Computed values

the filling of voids (a learned potential's choice of filling) predicts that LuTl in Pm-3m (element: H) has a moles of H atoms taken up per mole of host formula units of 3.